DFT results

Task: estimate the optPBE-vdW result for monoclinic Rb4H4TeSSe2 in Cm (in the unit cell of Cs4H4TeSSe2).
Answer: calculated band gap 2.36 eV

When Y2O3 (Ia-3) at ambient pressure is measured, the band gap is 5.6 eV (approximate value).
Task: estimate the HSE06 hybrid DFT result for Y2O3 in Pbcn (at 15 GPa).
Answer: calculated band gap 6.11 eV

Q: What does HSE06 hybrid DFT give for triclinic HgMn3Te4 in P1 (uniaxial [010] strain of -3%)?
A: The calculated band gap is 1.94 eV.

Q: What does r2SCAN meta-GGA give for monoclinic CuSi2P3 in Cm?
A: The calculated band gap is 0.00 eV.

Q: What does DSH give for monoclinic Ge3S5Se in Cm ((001)-plane biaxial strain: +3%, cell clamped out of plane)?
A: The calculated band gap is 1.38 eV.

Q: What does DFT (PBEsol) give for tetragonal Mn2As in P4/nmm (uniaxial [100] strain of +3%)?
A: The calculated band gap is 0.00 eV.

Q: What does MVS give for cubic GaLiK2F6 in Fm-3m?
A: The calculated band gap is 8.19 eV.

Task: estimate the r2SCAN0 result for TiSi2C3 in I-4m2.
Answer: calculated band gap 2.55 eV

Q: What does mBEEF give for trigonal HgCd3Mg2Se6 in P3m1?
A: The calculated band gap is 0.95 eV.

Task: estimate the SCAN result for trigonal ordered Mg0.5Zn0.5S0.25Se0.75 in P3m1.
Answer: calculated band gap 2.14 eV

Q: What does PBEsol+D3(BJ) give for rhombohedral Al2B4N5P in R3?
A: The calculated band gap is 3.34 eV.

Task: estimate the HSE06 hybrid DFT result for BaGa2O4 in Ama2.
Answer: calculated band gap 4.83 eV